{"compound": "Ru2Al3", "space_group": "I4/mmm", "system": "off-center O on Ru's site", "method": "PBEsol + defect scattering theory", "remark": "not checked against measurements", "direction-averaged residual resistivity per atomic percent in the dilute limit [μΩ cm per at.%]": 39.4}